First-principles data

GGA-PBE run on C15 NbCr2, neutral Nb vacancy, 24-atom supercell (remark: doubtful: the average over energy may be far from the value at the Fermi level itself, and can even change the other way) finished: DOS near EF (about ±0.4 eV) = 0.975 states/eV per atom